Boltzmann equation in r2SCAN predicts that chalcopyrite NaPN$_{2}$ (I$\bar{4}$2d, no. 122) has a share of the lattice thermal conductivity that is tunnelling between modes at 300 K by the Boltzmann equation in r2SCAN of 2.07 %, a ratio of the best direction's lattice thermal conductivity to the worst's at 300 K by the Boltzmann equation in r2SCAN of 1.09, a lattice thermal conductivity in its worst direction at 300 K by the Boltzmann equation in r2SCAN of 16.66 W/(m K), a mean width of the phonons, as a share of their frequency, at 300 K by the Boltzmann equation in r2SCAN of 1.30 %, a mean lattice thermal conductivity at 300 K by the Boltzmann equation in r2SCAN of 17.67 W/(m K) and a mean lattice thermal conductivity in r2SCAN at 300 K in grains of 20 nm of 6.44 W/(m K).